SCAN predicts that hexagonal La2O3 has a net magnetic moment μ of 0.0 μB per atom.